Computed values

[WC] hexagonal boron phosphide in P6_3/mmc, hexagonal: E_form = 0.70 eV atom⁻¹; vs measured: BP (cubic, F-43m): formation enthalpy -0.629 eV/atom (295 K, from violet phosphorus)
[DFT-PBEsol] cubic LiMgPdSn in F-43m, cubic: E_form = -0.62 eV atom⁻¹
[DFT-PBEsol] hexagonal N3Ta2V in P-6m2, hexagonal: E_form = -1.30 eV atom⁻¹
[PET-OMat-S (machine-learned potential)] orthorhombic Si4TiZr in F222, orthorhombic: E_form = -0.51 eV atom⁻¹
[DFT-PBE] ilmenite-type magnesium metastannate in R-3, rhombohedral: E_form = -2.06 eV atom⁻¹
[PET-MAD-S 1.6 (machine-learned potential)] Ga2AlNAs2 in I-4m2: E_form = -0.29 eV atom⁻¹
[DFT-PBEsol] cubic Hg4SeTe3 in P-43m, cubic: E_form = -0.15 eV atom⁻¹
[PET-OMAD-S (machine-learned potential)] Al4As3Sb in I-42m: E_form = -0.34 eV atom⁻¹
[DFT-PBEsol] tetragonal CdO2Zn in I4_1/amd, tetragonal: E_form = -1.19 eV atom⁻¹
[DFT-PBEsol] zinc-blende lithium iodide: E_form = -1.38 eV atom⁻¹; vs measured: LiI (Fm-3m): formation enthalpy -64.8 kcal/mol (single crystal, 298 K)
[PET-OMAD-S (machine-learned potential)] trigonal C3HfNbW in P3m1, trigonal: E_form = -0.54 eV atom⁻¹
[DFT (LDA)] NaCl-type lanthanum monotelluride: E_form = -1.62 eV atom⁻¹; vs measured: formation enthalpy -279.2 kJ/mol (298 K, Knudsen effusion mass spectrometry)
[DFT (r2SCAN)] Cs2AgSbCl6 double perovskite in Fm-3m: E_form = -1.51 eV atom⁻¹
[PET-OMat-S (machine-learned potential)] hexagonal HfN2Ta in P-6m2, hexagonal: E_form = -1.45 eV atom⁻¹
[DFT-PBE] tetragonal Mo3N4Nb in P4/mmm, tetragonal (remark: doubtful: it includes the strain energy of another functional's geometry): E_form = -0.29 eV atom⁻¹
[MACE-MPA-0 (machine-learned potential)] tetragonal Mo3W in P4/mmm, tetragonal: E_form = 0.00 eV atom⁻¹